monoclinic Cs2Na2ThSe4 in C2/m was studied in r²SCAN+rVV10, where its 5p-projected electron count per Cs site in the occupied bands equals 6.0, its barycentre of the filled part of the Cs 5p band referenced to the valence band edge Ev equals -7.96 eV, its 6d-projected electron count per Th site in the occupied bands equals 2.2, its 5f-projected electron count per Th site in the occupied bands equals 0.6, its barycentre of the filled part of the Th 5f band referenced to the valence band edge Ev equals -0.64 eV and its 4p-projected electron count per Se site in the occupied bands equals 5.0. Within r2SCAN meta-GGA, SrCuScTeS2 in Cmcm is found to have a principal EFG component Vzz at the Te site of 8.66 ×10²¹ V/m², an asymmetry parameter of the electric field gradient at Te of 0.04, a principal EFG component Vzz at the S site of 2.89 ×10²¹ V/m², an asymmetry parameter of the electric field gradient at S of 0.81, a S NQCC (absolute value) of 4.84 MHz and a highest nuclear quadrupole resonance frequency of sulfur of 2.68 MHz. Within r²SCAN+rVV10, tetragonal CaInTe2 in P4/mmm is found to have a calculated E_gap with SO coupling of 0.00 eV. SrSnF4 in P4/mmm was studied in r2SCAN meta-GGA, where its ΔEf equals -3.25 eV/atom. tetragonal ScTa4Ru5 in P4/mmm was studied in r2SCAN meta-GGA, where its absorptive part of the interband relative permittivity at 0.5 eV equals 92, its absorptive part of the interband relative permittivity at 0.75 eV equals 44, its absorptive part of the interband relative permittivity at 1 eV equals 25, its absorptive part of the interband relative permittivity at 1.25 eV equals 22, its absorptive part of the interband relative permittivity at 1.5 eV equals 18 and its absorptive part of the interband relative permittivity at 2 eV equals 18. tetragonal LuCoC in P42/mmc was studied in r2SCAN meta-GGA, where its magnetization M equals 0.00 μ_B/atom. tetragonal YPd2Si2 in I4/mmm was studied in r2SCAN meta-GGA, where its absorptive part of the interband relative permittivity at 3 eV equals 7.6 and its absorptive part of the interband relative permittivity at 5 eV equals 6.6. Within r²SCAN+rVV10, monoclinic Tl3Bi2PuS6 in C2/m is found to have a Bader partial charge averaged over Tl sites of 0.60 e, a Bader partial charge averaged over Bi sites of 1.36 e, a Bader partial charge averaged over Pu sites of 1.81 e and a Bader partial charge averaged over S sites of -1.06 e.